{"compound": "AuPS2", "system": "two-dimensional crystal", "method": "PBEsol", "remark": "doubtful", "ionization potential [eV]": 4.72}